Simulation summary

* sulfuric anhydride (P2$_{1}$/c, #14), electron transport: PBEsol on HSE06 bands (remark: The power factor isn't converged with the carriers' mesh of wavevectors) m*$_{DOS}$ (all valleys, 300 K) 0.77 m0, effective DOS at room temperature 1.7 ×10¹⁹ per cm³, model-predicted Seebeck coefficient α at a doping level of 1e18 cm⁻³ and T = 300 K -400 uV/K, calculated maximum power factor S²σ at room temperature 3.0 μW/(cm K²), optical dielectric constant 2.40, ε$_{s}$ 5.2